crystal; symmetry; functional; energy relative to the composition-weighted average of ZrOTe and ZrOS in their P63mc forms [meV/atom]
Zr4O4TeS3; Cm; rev-vdW-DF2; 25.14